Task: estimate the transition-state theory on HSE06-D3(BJ)//r2SCAN+rVV10 result for the reaction SiHCl3(g) → SiHCl2* + Cl* (dissociative adsorption; the two halves go to the two atoms of one dimer) at whichever two nearby dimer atoms give the lowest path (bare Ge and bare Ge) on clean Si(001)-2×1 covered by a two-atomic-layer Ge overlayer (2.36 nm² cell) (remark: r2SCAN+rVV10 missed its lab check on barriers).
Answer: log10 of the gas-surface reaction rate in s⁻¹ per free site at a reactant gas pressure of 1 Torr and 400 °C 1.4, log10 of the gas-surface reaction rate in s⁻¹ per free site at a reactant gas pressure of 1 Torr and 600 °C 1.3, log10 of the gas-surface reaction rate in s⁻¹ per free site at a reactant gas pressure of 1 Torr and 800 °C 1.3, log10 of the gas-surface reaction rate in s⁻¹ per free site at a reactant gas pressure of 1 Torr and 1000 °C 1.4, lg(k/s⁻¹), adsorbed state → TS, at 400 °C 8.7 and lg(k/s⁻¹), adsorbed state → TS, at 600 °C 9.3

Q: What does transition-state theory on rev-vdW-DF2//r2SCAN+rVV10 give for the reaction SnH4(g) + H* → SnH3* + H2(g) (exchange with a surface group; the two bonds swap partners) at a surface Si atom that is rebonded to a step on H-covered Si(001)-2×1 with rebonded SB steps (4.73 nm² cell) (remark: not checked against measurements; a lower path may exist)?
A: The log10 of the gas-surface reaction rate in s⁻¹ per free site at a reactant gas pressure of 1 Torr and 400 °C is -10.8, the log10 of the gas-surface reaction rate in s⁻¹ per free site at a reactant gas pressure of 1 Torr and 600 °C is -7.4, the log10 of the gas-surface reaction rate in s⁻¹ per free site at a reactant gas pressure of 1 Torr and 800 °C is -5.3, the log10 of the gas-surface reaction rate in s⁻¹ per free site at a reactant gas pressure of 1 Torr and 1000 °C is -3.8 and the lg(k/s⁻¹), adsorbed state → TS, at 400 °C is -2.9.

Q: What does transition-state theory on ωB97M-V//r2SCAN+rVV10 give for the ligand transfer F* + HI → I* + HF, which hands I to a top Si atom (originally bonded to 3 O and 1 F) on α-cristobalite SiO2(101) with 4.9 F per nm² (1.63 nm² cell) (remark: r2SCAN+rVV10 missed its lab check on barriers)?
A: The log10 of the rate of passing over the activation barrier in s⁻¹ per available site, gas reactant at 1 Torr, 150 °C is -19.8, the log10 of the rate of passing over the activation barrier in s⁻¹ per available site, gas reactant at 1 Torr, 250 °C is -15.5, the log10 of the rate of passing over the activation barrier in s⁻¹ per available site, gas reactant at 1 Torr, 350 °C is -12.6, the log10 of the rate coefficient in s⁻¹ for crossing the activation barrier from the adsorbed state, 150 °C is -13.1, the log10 of the rate coefficient in s⁻¹ for crossing the activation barrier from the adsorbed state, 250 °C is -8.4 and the log10 of the rate coefficient in s⁻¹ for crossing the activation barrier from the adsorbed state, 350 °C is -5.2.

Q: What does transition-state theory on HSE06-D3(BJ)//r2SCAN+rVV10 give for the etch step Cl2(g) → Cl (on its neighbour Ge) + Cl (on the site's own Ge), with the surface's Ge-Ge (the named bond) parted (the first reaction of Cl2 near the Ge-Ge back bond of (*Ge)2GeCl2; once the site has reacted with 1 Cl2) on germanium (100)-(2×1) with a single chlorine on each dimer atom (1.28 nm² cell) (remark: r2SCAN+rVV10 missed its lab check on barriers; another bond may react more easily; includes the strain of a crowded layer)?
A: The log10 of the rate of passing over the activation barrier in s⁻¹ per available site, gas reactant at 1 Torr, 25 °C is -4.0, the log10 of the rate of passing over the activation barrier in s⁻¹ per available site, gas reactant at 1 Torr, 250 °C is -1.1, the log10 of the rate of passing over the activation barrier in s⁻¹ per available site, gas reactant at 1 Torr, 600 °C is 0.5, the log10 of the rate coefficient in s⁻¹ for crossing the activation barrier from the adsorbed state, 25 °C is 1.9 and the log10 of the rate coefficient in s⁻¹ for crossing the activation barrier from the adsorbed state, 250 °C is 6.1.

Q: What does transition-state theory on HSE06-D3(BJ)//r2SCAN+rVV10 with a ωB97M-V cluster correction give for the reaction Si2H6(g) → SiH3* + SiH3* (dissociative adsorption) at the two atoms of one dimer (bare Si and bare Si) on H-terminated Si0.75Ge0.25(001)-(2×1) apart from the reaction site (2.41 nm² cell) (remark: r2SCAN+rVV10 missed its lab check on barriers; one random arrangement of the alloy)?
A: The log10 of the gas-surface reaction rate in s⁻¹ per free site at a reactant gas pressure of 1 Torr and 400 °C is 2.0, the log10 of the gas-surface reaction rate in s⁻¹ per free site at a reactant gas pressure of 1 Torr and 600 °C is 2.0, the log10 of the gas-surface reaction rate in s⁻¹ per free site at a reactant gas pressure of 1 Torr and 800 °C is 2.0, the log10 of the gas-surface reaction rate in s⁻¹ per free site at a reactant gas pressure of 1 Torr and 1000 °C is 2.0, the lg(k/s⁻¹), adsorbed state → TS, at 400 °C is 9.0 and the lg(k/s⁻¹), adsorbed state → TS, at 600 °C is 9.8.